Calculated properties

C8H9NO2S (space group P-1) was studied in r²SCAN+rVV10, where its splitting of the top two valence bands equals 0.16 eV.
Within HSE06 hybrid DFT, Ca2ZrRuO6 (space group P21/c) is found to have a calculated band-gap energy of 1.4 eV.
Within r2SCAN meta-GGA, Y2TeO6 (space group P321) is found to have a nearest-neighbour Te–O distance of 1.92 Å and a nearest-neighbour Y–O distance of 2.20 Å.
Within r2SCAN meta-GGA, Y4IrGa3 (space group Pmm2) is found to have a maximum ρλ over the transport axes of 73.8 ×10⁻¹⁶ Ω m².
Tl2SrFeBr6 (space group P-1) was studied in r²SCAN+U+rVV10, where its electron density-of-states effective mass equals 11 m₀, its effective density of states at the conduction band edge at 300 K equals 9e+20 per cm³, its splitting between the lowest CB and the next like-spin CB equals 0.04 eV, its effective mass (holes) equals 7.1 m₀, its density of states effective mass of holes equals 6.4 m₀ and its 300 K effective density of valence-band states NV equals 4.1e+20 per cm³.
LaNi2Al (space group Pmmn) was studied in r2SCAN meta-GGA, where its optical reflectivity R at 450 nm equals 53 %, its optical reflectivity R at 550 nm equals 54 %, its optical reflectivity R at 633 nm equals 58 % and its optical reflectivity R at 650 nm equals 59 %.
Within r²SCAN+U, CsSrFeF6 (space group Imma) is found to have a largest on-site spin moment (sphere-integrated) of 4.06 μB, an average spin splitting within 1 eV below the valence band maximum of 0.013 eV, an average spin splitting in the lowest 1 eV of unoccupied states of 0.005 eV and an altermagnetic stabilisation energy, min E_other − min EAM of 0.5 meV per magnetic atom.
TiCoRuZn (space group F-43m) was studied in r2SCAN meta-GGA, where its optical absorption per unit volume of a small spherical particle in water between 400 and 700 nm equals 9.1 μm²/μm³ and its optical absorption per unit volume of a small spherical particle in water between 700 and 1350 nm equals 3.7 μm²/μm³.
Within r2SCAN meta-GGA, Sc3MoN4 (space group P2/c) is found to have a separation of the two highest valence bands in the VBM spin channel of 0.13 eV.
Within r²SCAN+U, NdFeO3 (space group Pnma) is found to have a me* along a of 2.8 m₀, an electron effective mass along b of 7.8 m₀ and an electron m* (∥ c) of 8.9 m₀.
Ba2MgAu6Si (space group R-3m) was studied in r2SCAN meta-GGA, where its nearest-neighbour Au–Si distance equals 2.46 Å, its nearest-neighbour Mg–Au distance equals 2.67 Å and its nearest-neighbour Ba–Au distance equals 3.57 Å.
MgAu2 (space group I4/mmm) was studied in r2SCAN meta-GGA, where its B0 equals 108 GPa.
Within r²SCAN+rVV10, C8H12N8O5 (space group P-1) is found to have a calculated band-gap energy of 3.3 eV.
Within r2SCAN meta-GGA, Ba4ScRu3O12 (space group R-3m) is found to have an energy above the convex hull of 0.0 meV per atom, an E_coh of 5.67 eV/atom and a density ρ of 6.50 g cm⁻³.
Ag6InBr12 (space group R-3) was studied in r²SCAN+rVV10, where its elastic constant C15 equals 0.6 GPa.
Within r2SCAN meta-GGA, SrMg6Au4 (space group P-6m2) is found to have an enthalpy of formation of -0.6 eV/atom.